DFT results

hydroxylated α-cristobalite SiO2(101) (single silanols, 4.9 OH/nm²), surface O atom (bonded to 2 Si; 2.9 Å below the surface's top heavy atom; one of 8 alike) by r²SCAN+rVV10 => d_min(O–Si) 1.62 Å, length of the longest oxygen–silicon bond 1.63 Å